Computed values

According to rev-vdW-DF2, the SiH3 adsorbate on Ru(10-11) (remark: some starts fell apart, so it may be short-lived) has a net Bader charge of the adsorbate of 0.16 e, a work function change upon adsorption at one adsorbate per 0.93 nm² of -0.22 eV and an ω_max of the adsorbate (harmonic) of 2145 1/cm.